Within HSE06 ΔSCF on r2SCAN+rVV10 geometries, a Ta atom (in C8H19N2Ta; bonded to 2 N, and to 2 O of the surface) of the adsorbed product of the step O-H* + O-Ta(NtBu)(NEt2)2* → (O)2Ta(NtBu)(NEt2)* + HNEt2 (earlier: Ta(NtBu)(NEt2)3 binds at O-H and loses NEt2 as HNEt2) on a-Ta2O5 functionalized with OH at 4.7 groups/nm² (θ = 0.79 nm⁻²) (remark: not checked against measurements; one small patch, and a learned potential made the glass; the surface is metastable, as it has a lower form; the product may have lower forms; less sure for a transition metal in a compound) is found to have a core-level Ta 4f7/2 binding-energy shift (relative to Ta bonded to 4 N in gaseous Ta(NtBu)(NEt2)3) of 0.16 eV.
Within r2SCAN ΔSCF on r2SCAN+rVV10 geometries, a surface Ta atom (bonded to 3 N, and to F and Mo of the adsorbate; 0.1 Å above the adsorbate-free surface's top heavy atom) beside reacted MoF6 (split into F4Mo (on Ta) and 2 × F (on Ta)) on bare θ-TaN(0001), ending in Ta (θ = 1.12 nm⁻²) (remark: its lab check passed, but had no case like this; the surface is metastable, as it has a lower form; other products may be lower) is found to have a core-level Ta 4f7/2 binding-energy shift (relative to the substrate's own line) of -0.58 eV, an initial-state part of the Ta 4f7/2 shift (relative to the substrate's own line) of -0.25 eV and a final-state (screening) part of the Ta 4f7/2 shift (relative to the substrate's own line) of -0.33 eV.
Within PBEsol ΔSCF on r2SCAN+rVV10 geometries, a Ta atom (in C8H24N4Ta; bonded to 4 N, and to O of the surface) of the adsorbed product of the step O-H* + Ta(NMe2)5 → O-Ta(NMe2)4* + HNMe2 on bixbyite (Ia-3) In2O3 with a hydroxylated (111) face carrying bridging OH at an areal density of 3.4 nm⁻² (θ = 0.56 nm⁻²) (remark: not checked against measurements; the product may have lower forms; less sure for a transition metal in a compound) is found to have a core-level Ta 4f7/2 binding-energy shift (relative to Ta bonded to 5 N in gaseous Ta(NMe2)5) of -0.02 eV.
Within HSE06 ΔSCF on r2SCAN+rVV10 geometries, a Ta atom (bonded to 5 N, and to O of the surface) of intact adsorbed Ta(NMe2)5 on a-Al2O3 functionalized with OH at 7.2 groups/nm² (θ = 0.45 nm⁻²) (remark: not checked against measurements; one small patch, and a learned potential made the glass; the surface is metastable, as it has a lower form; partly dissociated, with a bond stretched by over 18%; at best metastable, as a reacted form is lower; a bond of the surface opens; less sure for a transition metal in a compound) is found to have a core-level Ta 4f7/2 binding-energy shift (relative to Ta bonded to 5 N in gaseous Ta(NMe2)5) of 0.09 eV.
A Ta atom (in C6H18N3Ta; bonded to 3 N, and to O of the surface) of the adsorbed product of the step O-Ta(NMe2)4* + H → O-Ta(NMe2)3* + HNMe2 (earlier: Ta(NMe2)5 binds at O-H and loses NMe2 as HNMe2) on silanol-terminated SiO2 (α-cristobalite, (101) face) with 4.9 single ≡Si–OH sites per nm² (θ = 0.61 nm⁻²) was studied in r2SCAN ΔSCF on r2SCAN+rVV10 geometries (remark: not checked against measurements; the product may have lower forms; about the mean of a spin-split line; less sure for a transition metal in a compound), where its core-level Ta 4f7/2 binding-energy shift (relative to Ta bonded to 5 N in gaseous Ta(NMe2)5) equals 0.33 eV, its initial-state part of the Ta 4f7/2 shift (relative to Ta bonded to 5 N in gaseous Ta(NMe2)5) equals 0.42 eV and its final-state (screening) part of the Ta 4f7/2 shift (relative to Ta bonded to 5 N in gaseous Ta(NMe2)5) equals -0.09 eV.